Computed values

| Compound | Space group | Case | Method | Remark | Result |
|---|---|---|---|---|---|
| 3C-SiC | F-43m | B on C's site next to a vacancy of C, 3C polytype, charge 0, spin 1/2, about Cs symmetry, nucleus: C with 4 Si at 1.87 to 1.88 Å, 1.87 Å from the atom with the most spin, mean of 2 alike | r²SCAN on HSE06 geometries | - | spin density integrated over the atom's Voronoi cell 0.034 electrons |
| monoclinic HfO2 | - | Cu–Sr complex (Cu(i)–Sr(Hf)), charge +2, spin 1/2, about C1 symmetry, nucleus: Cu with 4 O at 1.81 to 1.83 Å and 2 Hf at 2.58 to 2.59 Å, part of the defect, 3.7 Å from the atom with the most spin | r²SCAN on HSE06 geometries | - | spin density integrated over the atom's Voronoi cell 0.000 electrons |
| cubic GaP | - | Tc-on-Ga substitution, charge -1, spin 1/2, about C3v symmetry, nucleus: P with 4 Ga at 2.35 to 2.36 Å, 5.88 Å from the atom with the most spin, mean of 3 alike | hybrid DFT (HSE06) | - | spin density integrated over the atom's Voronoi cell 0.008 electrons; site-projected net spin of s character (PAW sphere) 0.002 electrons; site-projected net spin of p character (PAW sphere) 0.003 electrons |
| sapphire (Al2O3) | - | Zr–N complex (Zr(Al)–N(O)), charge +1, spin 1/2, about C1 symmetry, nucleus: Al with 5 O at 1.81 to 2.03 Å and 1 N at 1.93 Å, 1.93 Å from the atom with the most spin | PBEsol on HSE06 geometries | - | spin density integrated over the atom's Voronoi cell 0.000 electrons |
| cubic O3Y2 | Ia-3 | Zr–Ge complex (Zr(Y)–Ge(Y)), charge +1, spin 1/2, on the Y site with 6 O at a mean 2.28 Å and the Y site with 6 O at a mean 2.28 Å, about C1 symmetry, nucleus: Y with 6 O at 2.22 to 2.37 Å, 3.81 Å from the atom with the most spin | r²SCAN on HSE06 geometries | this charge is never the stable one | spin density integrated over the atom's Voronoi cell 0.009 electrons |
| quartz (O2Si) | P3_221 | K–C complex (K(i)–C(Si)), charge 0, spin 1/2, about C1 symmetry, nucleus: Si with 4 O at 1.59 to 1.64 Å, 2.74 Å from the atom with the most spin | r²SCAN on HSE06 geometries | - | spin density integrated over the atom's Voronoi cell 0.004 electrons |
| wurtzite AlN | - | Ga–Ca complex (Ga(Al)–Ca(Al)), charge +1, spin 1, about C1 symmetry, nucleus: Ca with 5 N at 2.16 to 2.86 Å, part of the defect, 2.22 Å from the atom with the most spin | DD-PBE0 on HSE06 geometries | - | spin density integrated over the atom's Voronoi cell 0.099 electrons |
| HfZrO4 | Pc | La on Zr's site next to Ti on Hf's site, polar orthorhombic phase, Hf and Zr in alternate (001) planes, charge 0, spin 1/2, about C1 symmetry, nucleus: Ti with 7 O at 1.82 to 2.59 Å, part of the defect, 2.59 Å from the atom with the most spin | r²SCAN on HSE06 geometries | a lower, rearranged state exists | spin density integrated over the atom's Voronoi cell -0.022 electrons |
| rutile O2Sn | - | Mn-on-Sn substitution, charge 0, spin 3/2, about D2h symmetry, nucleus: Sn with 6 O at 2.05 to 2.08 Å, 3.15 Å from the atom with the most spin, mean of 2 alike | DD-PBE0 on HSE06 geometries | - | spin density integrated over the atom's Voronoi cell 0.006 electrons |
| hexagonal La2O3 | P-3m1 | Fe on La's site, charge +3, spin 2, about C1 symmetry, nucleus: La with 7 O at 2.31 to 2.71 Å, 6.01 Å from the atom with the most spin | DD-PBE0 on HSE06 geometries | this charge is never the stable one; a lower, rearranged state exists | spin density integrated over the atom's Voronoi cell 0.016 electrons |
| diamond cubic Si | Fd-3m | F–Se complex (F(i)–Se(Si)), charge 0, spin 1/2, about Cs symmetry, nucleus: Si with 4 Si at 2.34 to 2.36 Å, 5.79 Å from the atom with the most spin, mean of 2 alike | DD-PBE0 on HSE06 geometries | probably depends on the cell's size; sensitive to the k-mesh | spin density integrated over the atom's Voronoi cell 0.004 electrons |
| beta-N4Si3 | - | Re-on-Si substitution, charge +1, spin 1, about Cs symmetry, nucleus: Si with 4 N at 1.71 to 1.75 Å, 3.15 Å from the atom with the most spin | r²SCAN on HSE06 geometries | - | spin density integrated over the atom's Voronoi cell 0.010 electrons |